Computed values

We ran B2GP-PLYP-D3(BJ)//ωB97X-D3(BJ) on the gas-phase ion-pair formation e⁻ + WH2 → WH⁺ + H⁻ + e⁻ (remark: not checked against measurements) and found that its thermodynamic threshold energy at 0 K is 10.22 eV.